1. BaGa₃Au₂ (P3̄m1): PET-OMAD-S (machine-learned potential) (remark: doubtful: the cell and its end members may not have kept one structure) energy relative to the composition-weighted average of BaGa₅ and BaAu₅ in their P6/mmm forms -165.6 meV atom⁻¹